Calculated properties

BaCu$_5$As$_3$ [Cmcm, no. 63] | DFT (r2SCAN) | partial DOS of Ba 5d states at E$_F$ per eV and Ba atom: 0.20 | partial DOS of Cu 3d states at E$_F$ per eV and Cu atom: 0.19 | partial DOS of As 4s states at E$_F$ per eV and As atom: 0.037 | partial DOS of As 4p states at E$_F$ per eV and As atom: 0.56
ZrRh$_4$Zn$_2$Ge [P4/mmm, no. 123] | DFT (r2SCAN) | partial DOS of Zr 4d states at E$_F$ per eV and Zr atom: 0.18 | partial DOS of Rh 4d states at E$_F$ per eV and Rh atom: 0.20 | partial DOS of Zn 3d states at E$_F$ per eV and Zn atom: 0.005 | partial DOS of Ge 4s states at E$_F$ per eV and Ge atom: 0.071 | partial DOS of Ge 4p states at E$_F$ per eV and Ge atom: 0.15
Sr$_6$Sn$_2$Si [P$\bar{6}$2m, no. 189] | DFT (r2SCAN) | partial DOS of Sr 4d states at E$_F$ per eV and Sr atom: 0.011 | partial DOS of Sn 5s states at E$_F$ per eV and Sn atom: 0.00 | partial DOS of Sn 5p states at E$_F$ per eV and Sn atom: 0.027 | partial DOS of Si 3p states at E$_F$ per eV and Si atom: 0.007
RhIr3Al4 [I4/mmm] | DFT (r2SCAN) | partial DOS of Rh 4d states at E$_F$ per eV and Rh atom: 0.57 | partial DOS of Ir 5d states at E$_F$ per eV and Ir atom: 0.34 | partial DOS of Al 3p states at E$_F$ per eV and Al atom: 0.095
DyZnAl [P6$_3$/mmc, no. 194] | DFT (r2SCAN) | partial DOS of Dy 5d states at E$_F$ per eV and Dy atom: 1.23 | partial DOS of Zn 3d states at E$_F$ per eV and Zn atom: 0.026 | partial DOS of Al 3p states at E$_F$ per eV and Al atom: 0.42
Ba$_2$Cu$_2$SbAs [P$\bar{6}$m2, no. 187] | r2SCAN+rVV10 | partial DOS of Ba 5d states at E$_F$ per eV and Ba atom: 0.18 | partial DOS of Cu 3d states at E$_F$ per eV and Cu atom: 0.029 | partial DOS of Sb 5s states at E$_F$ per eV and Sb atom: 0.001 | partial DOS of Sb 5p states at E$_F$ per eV and Sb atom: 0.15 | partial DOS of As 4s states at E$_F$ per eV and As atom: 0.00 | partial DOS of As 4p states at E$_F$ per eV and As atom: 0.027
CuAu6Sn [P4/mmm] | DFT (r2SCAN) | partial DOS of Cu 3d states at E$_F$ per eV and Cu atom: 0.094 | partial DOS of Au 5d states at E$_F$ per eV and Au atom: 0.11 | partial DOS of Sn 5s states at E$_F$ per eV and Sn atom: 0.16 | partial DOS of Sn 5p states at E$_F$ per eV and Sn atom: 0.54
In$_{12}$GaBi$_3$ [P4/mmm, no. 123] | DFT (r2SCAN) | partial DOS of In 5s states at E$_F$ per eV and In atom: 0.14 | partial DOS of In 5p states at E$_F$ per eV and In atom: 0.29 | partial DOS of Ga 4s states at E$_F$ per eV and Ga atom: 0.066 | partial DOS of Ga 4p states at E$_F$ per eV and Ga atom: 0.49 | partial DOS of Bi 6s states at E$_F$ per eV and Bi atom: 0.055 | partial DOS of Bi 6p states at E$_F$ per eV and Bi atom: 0.52